## formation of NH2NH* and H* from N2H4* on the Ir(111) slab with EtCp preadsorbed at a surface density of 1.2 nm⁻², 1.61 nm² surface supercell
optB88-vdW//rev-vdW-DF2 results
remark: the same calculation in rev-vdW-DF2 missed its lab check on clean surfaces' barriers; the clean surface's cell may differ in width
ΔE_TS relative to the clean surface (gas-phase reference for both): 0.33 eV

## the reaction Ru(C2H5)Cp(CO)2* → Ru(C2H5)(CO)2* + (Cp)* on Ru(0001) precovered with 5.0 C2H5 per nm², 1.59 nm² cell
optB88-vdW//rev-vdW-DF2 results
remark: the same calculation in rev-vdW-DF2 missed its lab check on clean surfaces' barriers; the layer rearranges into a higher form than its reference, and a lower one may exist; the search may have missed a lower arrangement of the layer; only an estimate, as no saddle converged; it binds differently on the clean surface; the clean surface's value is doubtful
ΔE_TS relative to the clean surface (gas-phase reference for both): 2.62 eV